Computed values

compound; symmetry; case; method; remark; result
gaseous tungsten hexafluoride (WF6); -; "F atom (bonded to W; one of 6 alike), isolated molecule"; RPBE ΔSCF on r2SCAN+rVV10 geometries; its lab check passed, but lacked some of these elements; "F 1s ionization potential (IP, relative to vacuum, aligned to one experimental line) 693.14 eV; F 1s XPS chemical shift referenced to the F atom bonded to H in the free HF molecule -1.17 eV"
SiI₂N(C(CH₃)(NCH(CH₃)₂))(CH(CH₃)₂)(ads) on NiSi(111) with Ni/Si surface termination; -; -; rev-vdW-DF2; -; "total net Bader charge summed over the adsorbate atoms -0.38 e; adsorption-induced work function change at a coverage of one adsorbate per 1.54 nm² -0.92 eV; harmonic ν_max of the adsorbate 3117 1/cm"
one Zn atom on free-standing pristine monolayer 1H-TaS2; -; -; r2SCAN+rVV10 on rev-vdW-DF2 geometries; "this method missed its lab check; noisy, as this method makes the sheet falsely magnetic"; "binding strength at the deepest site, measured from the isolated atom (positive if bound) 0.92 eV; relative energy of the permeation transition state (reference: isolated atom) 2.55 eV"
Mn-substituted polar orthorhombic ZrO₂ with Mn on 3.12% of cation sites and 1.56% of the O sites vacant to compensate it; -; stress-free, one quasi-random Zr31MnO63 cell, single domain, axis 1 the long one and 3 along the polarization as counted from fluorite; GGA-PBEsol; not checked against measurements; "stiffness tensor element c11 347 GPa; stiffness tensor element c22 359 GPa; stiffness tensor element c33 357 GPa; stiffness tensor element c23 122 GPa; stiffness tensor element c13 109 GPa; stiffness tensor element c12 138 GPa"
a free-standing (111) film of 2 cation layers cut from monoclinic (P21/c) HfO2; -; in-plane lattice relaxed, with areas as cut, bare; PBEsol on r2SCAN+rVV10 geometries; "not checked against measurements; the film left that phase as it relaxed, and what it became depends on the search"; "surface excess energy per unit area relative to the parent crystal, averaged over both sides 0.918 J/m2; E_rel (reference: bulk monoclinic P21/c) 696.2 meV per cation; absolute value of the vacuum-level discontinuity across the film 0.00 eV"
F segregant at the Σ3 (112)[11̄0] STGB in bcc W; -; one solute atom per 0.74 nm²; GGA-PBEsol; only its sign in r2SCAN was checked against measurements; Rice-Wang embrittlement energy per solute atom, signed negative for embrittlers and positive for cohesion enhancers, solute at its lowest-energy site on either fracture surface -5.91 eV
amorphous ternary oxide containing indium and gallium in a mole ratio of 1 to 2; -; "In atom (bonded to 6 O; 3.89 Å from the defect) at interstitial H (charge +1; as a hydroxyl; nearest metals Ga at 2.3 Å, In at 2.5 Å, In at 2.5 Å, Ga at 2.7 Å and Ga at 2.9 Å)"; LAK on r2SCAN geometries; "such values missed their lab check, which had only other elements; a learned potential made the glass"; quadrupole coupling constant C_Q of ¹¹⁵In 122 MHz
H interstitial in amorphous InGaZnO₄ (cooling rate 270 K/ps); -; mean over sites, Fermi level at the conduction band minimum, against ½H2; DD-PBE0; "a learned potential made the glass; not checked against measurements; some of its traps are shallow in r2SCAN, and may ionise in a larger cell"; formation energy of the defect in the -1 charge state -0.01 eV
C; Fd-3m; F on C's site, net spin 2 μB at charge -1 and 1 μB at charge -2; DD-r2SCAN; such values missed their lab check; "lattice relaxation energy in charge state -1, starting from the relaxed structure of charge state -2 0.12 eV; Huang–Rhys factor on the q = -1 potential energy surface, starting from the q = -2 structure 2.5; energy of the effective phonon mode at charge -1, 1D configuration coordinate for the -1/-2 transition 49 meV; lattice relaxation energy in charge state -2, starting from the relaxed structure of charge state -1 0.14 eV; Huang–Rhys factor on the q = -2 potential energy surface, starting from the q = -1 structure 2.6; energy of the effective phonon mode at charge -2, 1D configuration coordinate for the -1/-2 transition 55 meV"
isolated Rh adatom at the B-type step (triangular microfacet) on Ru(0001); -; -; r2SCAN+rVV10; "this method missed its lab check on barriers; the program warned about an electronic state; the slab's magnetism may be an artefact"; "activation energy for adatom hopping on the upper terrace 0.482 eV; E_hop for descent over the step (from the upper edge) 0.490 eV; excess energy of the hop-down transition state over the terrace-hop transition state 0.207 eV; descent saddle-point energy for the exchange mechanism, relative to the upper-edge adsorption site 0.648 eV; E_ES (exchange), descent saddle relative to terrace saddle 0.364 eV"
B2 RhSc; -; r2SCAN structure; r2SCAN + Boltzmann transport with a constant mean free path; "this method missed its lab check; the bands' parts of the mean Hall coefficient nearly cancel, so unequal scattering could change even its sign"; "apparent carrier concentration from the magnitude of the mean Hall coefficient at 295 K 4.06 ×10²² cm⁻³; μ_H/λ at 295 K (mean free path λ in nm) 0.881 cm²/(V s)"
reaction RuCp2* + H* → Ru(Cp)* + CpH* on Ru/Si-terminated CsCl-type RuSi(110); -; -; harmonic transition-state theory on optB88-vdW//rev-vdW-DF2; "the same calculation in rev-vdW-DF2 missed its lab check on barriers; the path may rise further; only an estimate, as no saddle converged"; "base-10 logarithm of the per-site forward rate constant in s⁻¹ at 200 °C and unit coverages 11.4; base-10 logarithm of the per-site forward rate constant in s⁻¹ at 300 °C and unit coverages 11.5; base-10 logarithm of the per-site forward rate constant in s⁻¹ at 400 °C and unit coverages 11.6; log10 of the reverse reaction rate per site in s⁻¹ at unit coverages and 300 °C 3.8"
indiffusion of atomic fluorine at the aluminum/scandium-terminated Al₃Sc(111) surface; -; 1.1 F atoms/nm², from its most stable site on the surface to that up to 2.15 Å deep; RPBE on rescaled rev-vdW-DF2 geometries; not checked against measurements; overall activation barrier E_a (not ZPE-corrected) 2.14 eV
vapor-phase elimination of atomic H from TiH₂Cl₂ to give TiHCl₂; -; -; CCSD(T)//ωB97X-D3(BJ); "not checked against measurements; some of this molecule's thresholds have a large triples correction"; bond strength (BDE, 0 K) 2.33 eV
Zr–O bond cleavage in ZrF₃-OZr(OH)₃ (a cluster model of ZrO₂) by HF in aqueous solution; -; 3 further explicit waters, etchant at 1 mol/L, a path on which the metal first binds the new group; ωB97M-V/SMD//B3LYP-D4; "this method missed its lab check; another path, with a much lower barrier, may be taken instead; the metal has fewer neighbors than in many solids, so may react far more easily than its film; the metal may hold too few waters; ωB97M-V's barriers on metals are below measured ones; forms with a further bridge, which can be much lower, were left out"; "ΔG‡(25 °C, largest rise from reactants or any earlier minimum) 57.1 kJ/mol; common logarithm of the transition-state theory (TST) rate per bond per second in 1 molar etchant at 25 °C 2.8"
germanium (100) surface in the 2×1 reconstruction with one bromine atom at each end of every dimer; -; etch step (*Ge)2(*GeBr)GeBr + HBr(g) → (*Ge)2GeBr2 + *GeHBr (HBr breaking the Ge-Ge dimer bond), 1.28 nm² cell; r2SCAN+rVV10; its k-points omit Γ, so the gap may be too wide; "E_HOMO − E_vac of the slab before reaction -6.04 eV; slab LUMO energy vs. vacuum before the reaction step -4.78 eV"
α-quartz SiO2; P3221; F on O's site next to P on Si's site, charge -1, spin 1/2, about C1 symmetry; r2SCAN on HSE06 geometries; this charge is never the stable one; "integrated spin density summed over all F sites 0.04 electrons; integrated spin density summed over all O sites 0.29 electrons; integrated spin density summed over all P sites 0.40 electrons; integrated spin density summed over all Si sites 0.27 electrons"
gas-phase oxidative addition Ir(acac)(cod) + HCl → IrH(acac)(cod)Cl; -; acac: acetylacetonate, cod: 1,5-cyclooctadiene; PBE0-D3(BJ)//ωB97X-D3(BJ); the same calculation in ωB97M-V missed its lab check on activation energies; singlet TS enthalpy relative to isolated reactants (T = 298 K) 21.9 kJ/mol
amorphous In-Ga-Zn oxide (In:Ga:Zn = 1:1:4); -; "In atom (bonded to 5 O; 2.80 Å from the defect) at interstitial H (charge -1; as a hydroxyl; nearest metals Zn at 2.5 Å, Zn at 2.6 Å, In at 2.7 Å, In at 2.8 Å and Zn at 2.9 Å)"; r²SCAN; "not checked against measurements; a learned potential made the glass; it may ionize in a larger cell; metals trap two of the electrons, and in HSE06 such forms are almost never as stable as charge +1; without the cell's charged background, about 0.2 eV higher per unit of positive charge; with the core hole its sign may differ"; "initial-state In 1s binding energy relative to the average for indium in the defect-free film -0.08 eV; initial-state In 1s core-level binding energy shift relative to the same atom in the defect-free structure 0.27 eV"
stepped Si(001)-(2×1) with rebonded SB steps, H-terminated except at the reaction site; -; reaction Si3H8(g) → SiH(SiH3)2* + H* (dissociative adsorption) at two neighbouring rebonded atoms at a step's foot (bare Si and bare Si), 4.73 nm² cell; r2SCAN+rVV10; not checked against measurements; "energy of adsorption before reaction, with negative values for bound states -0.59 eV; ΔE_rxn from the separated reactants to the product -2.78 eV"
GaEt3 adsorbed on amorphous Al2O3 with 7.2 OH per nm²; -; coverage 0.90 per nm², intact; ωB97M-V//r2SCAN+rVV10; "not checked against measurements; one small patch, and a learned potential made the glass; the surface is metastable, as it has a lower form"; electronic adsorption energy ΔE_ads, exothermic negative -1.47 eV
hexagonal WC; P6̄m2, #187; -; HSE06; not checked against measurements; "ρ₀λ product along a (constant mean free path approximation) 41.1 ×10⁻¹⁶ Ω m²; product of bulk resistivity and electron mean free path for current along c, with constant mean free path 38.7 ×10⁻¹⁶ Ω m²; directionally averaged resistivity–mean free path product, constant-λ approximation 40.2 ×10⁻¹⁶ Ω m²"
transfer of one Cl atom from adsorbed cyclo[CH(SiCl)CHCHCHCH] to the surface, giving cyclo[CH(Si)CHCHCHCH]*, on the silicon-terminated (111) facet of CoSi₂; -; -; RPBE//rev-vdW-DF2; not checked against measurements; reaction energy with each species adsorbed separately -0.38 eV
wurtzite GaN; P6₃mc, #186; Y substituting for Ga (YGa); DD-RSH-CAM; -; "minimum Y–N interatomic distance in charge state 0 2.15 angstrom; off-center distance of the Y dopant, charge state 0 0.03 angstrom"
zinc-blende GaP; F4̄3m, #216; F diffusing interstitially, path: the lowest for long-range travel, charge -1; HSE06; not checked against measurements; "activation energy for migration 1.09 eV; volume of migration, defined as +∂E_m/∂p 0.3 Å³; dE_m/dε for in-plane biaxial strain, (001) plane (ε > 0 in tension) -2 meV/%; (∂E_m/∂ε)_min over orientations, uniaxial stress along [110], tension positive -33 meV/%; maximum strain derivative of the migration barrier over orientations, uniaxial stress along [110] (tensile strain positive) 31 meV/%"
bare TiN(100); -; "reaction Mo(PhEt)2 → C16H19Mo* + H* (by C-H scission, on the surface's metal atoms; Mo(PhEt)2 = bis(ethylbenzene)molybdenum) at a full inhibitor layer of 3-hexyne (bound by hexyne → C6H9* + ½ H2; 2.8 per nm²), less one molecule per cell,, 1.78 nm² cell, gas at 10 Pa"; transition-state theory on optB88-vdW//r2SCAN+rVV10; "not checked against measurements; an unconfirmed saddle; with estimated vibrations"; "Arrhenius E_a of the reaction from the adsorbed state at 250 °C 1.35 eV; log k (base 10, k in s⁻¹) for the surface reaction from the adsorbed state at 250 °C -0.2"
cubic BAs; -; B vacancy (VB), in its lowest form at each charge; HSE06; "the spin is unsure; not checked against measurements"; "relaxation volume at charge -1, Fermi level at the top of the valence band -1.8 Å³; relaxation volume (charge state -1, electron reservoir at the CBM) -0.7 Å³; (dE_f/dε_∥)_min over orientations, (001) biaxial strain, tension positive, q = -1, E_F = E_VBM -23 meV/%; max. slope of formation energy vs. (001) biaxial tensile strain across orientational variants of the defect, q = -1, E_F = VBM 120 meV/%; minimum ∂E_form/∂ε over orientations, uniaxial tension along [110] with lateral relaxation, charge state -1, Fermi level at E_v -11 meV/%; max. dE_f/dε over orientations (uniaxial stress ∥ [110], tensile ε > 0, q = -1, E_F = E_VBM) 59 meV/%"
a free-standing (112) film of 8 cation layers cut from tetragonal (P42/nmc) ZrO2; -; indexed on a 3.6 × 3.6 × 5.2 Å cell, with 1 × (O replaced by 2 Cl) on each face per 37 Å² cell; r2SCAN+rVV10; "not checked against measurements; it may have no barrier to the lower form; only metastable; the k-mesh can miss a band edge"; bulk-referenced electron affinity (average of the two surfaces) 4.58 eV
polar orthorhombic (Pca21) Hf0.5Zr0.5O2 with Ti on 9.38% of the cation sites; -; stress-free, one quasi-random Zr15Hf14Ti3O64 cell; r2SCAN+rVV10; not checked against measurements; "bulk modulus (Voigt–Reuss–Hill average) 168 GPa; isotropic aggregate shear modulus, (G_V + G_R)/2 105 GPa"
oxygen interstitial close to the amorphous Al₂O₃/amorphous InGaZn₄O₇ interface; -; 1.4 Å into the amorphous Al2O3 from interface 2, bonded to 2 Al + 1 In at charge +1, bonded to 2 Al + 1 In at charge -2; HISS; "one site in one model; shallow levels aren't counted; the defect moves or rebonds away from this site; its depth differs with its charge"; "thermodynamically stable charge state with E_F at the valence band maximum of amorphous InGaZn₄O₇ 1 e; stable charge state at the CBM of amorphous InGaZn₄O₇ -2 e"
wurtzite ZnO containing 33.3 at.% magnesium relative to total cations; -; (0001) film at -3% biaxial strain, one quasi-random Zn32Mg16O48 cell, uniform polarization reversal through the layered hexagonal structure; r2SCAN+rVV10; -; "transition-state volume per cation 23.10 Å³; transition-state c/a ratio 1.721; theoretical energy gap (at the transition state) 1.77 eV"
H–Si bond cleavage in adsorbed SiH on Mo(110), leaving H* and Si*; -; -; RPBE//rev-vdW-DF2; not checked against measurements; reaction energy with each species adsorbed separately -0.27 eV